Compound; Symmetry; System; Theory; Remark; Result; lab value
C (carbon); Fmmm; -; r2SCAN meta-GGA; -; calculated band gap 0.00 eV; C (diamond, Fd-3m): band gap 5.4 eV (0 K)
K4SnTe4; P-43m; As substituting for Te, 12.5% As; DFT (PBEsol); -; "calculated widest gap near the Fermi level 0.421 eV; calculated gap between filled and empty levels 0.000 eV"; -
BaSi6N8O; Imm2; -; HSE06@PBE; -; "calculated widest gap near the Fermi level 5.631 eV; calculated gap between filled and empty levels 5.631 eV"; -
FeCoNi; C2/m; -; MEAM (force field); -; volume 11.3 Å³/atom; -
Cu2NiSn; P21/m; -; SevenNet-0 (machine-learned potential); without LO-TO splitting; highest zone-center phonon frequency 217 cm-1; -
Bi2TeSe2; C2/m; sheet, 1 layer; PBE+D4; -; hole mass (harmonic mean over directions) 0.389 m_e; -
BAlNP; Pmc21; -; DFT (PBEsol); -; "density 2.983 g/cm³; mean distance to the nearest neighbour 1.774 Å; lattice constant a 3.223 Å; lattice constant b 5.718 Å; lattice constant c 5.001 Å; mean distance from B to its 2 nearest neighbours 1.608 Å"; -
ordered Zr0.5Ti0.5N; P4/mmm; neutral nitrogen vacancy defect (v_N) (next to 4 Ti and 2 Zr), 32-atom supercell; DFT (PBE); -; "mean outward shift of the defect site's first shell of neighbours 0.120 Å; largest shift of a host atom 0.156 Å"; -
OsSb2 (osmium diantimonide); -; film, in (100) orientation,, thickness ≈ 9 Å, As substituted for the outermost Sb; HSEsol; -; calculated band gap 0.00 eV; -
ordered In0.625Ga0.25Al0.125Sb; Amm2; neutral indium-on-antimony antisite defect (In_Sb) (next to 2 Ga and 2 In), 32-atom host supercell, chemical potentials taken from the elemental phases; r2SCAN+D3(BJ)-ATM; doubtful: it includes the strain energy of another functional's geometry; formation energy 1.46 eV; -
InPS4; I-4; neutral H interstitial, 30-atom cell; DFT (PBEsol); -; largest shift of a host atom 0.666 Å; -
sulphohalite (Na6S2O8FCl); -; neutral sodium self-interstitial (Na_i), 36-atom supercell; PW91; doubtful; "net spin moment of the cell 0.141 μB; largest spin moment on one atom 0.006 μB"; -